cubic GaAs, Au_Ga center, q = -2 by r2SCAN → q_Bader(As) averaged over 4 atoms 2.5 Å from the defect center -0.49 e, q_Bader(Ga) averaged over 11 atoms 4.0 Å from the defect center 0.66 e
pristine AlN (10-10) facet, As atom (in AsH2; bonded to 2 H, and to 2 Al of the surface) of reacted AsH3 (split into AsH2 (on Al) and H (on N)), surface concentration Γ = 1.08 nm⁻² by r2SCAN on r2SCAN+rVV10 geometries (remark: other products may be lower) → ground-state Bader charge of As -0.30 e, Bader charge of As with the core hole (hole charge included) -0.21 e, gain in QTAIM electron population of the adsorbate due to the core hole (exaggerates the charge transfer) 0.29